## Li4MnSn2Se7 (Cc)
r2SCAN+rVV10 results
bulk modulus: 33 GPa

## SrMg2Ga (Cmcm)
r2SCAN results
Re εr at 633 nm wavelength: -7.1
imaginary part of the dielectric function at 633 nm: 32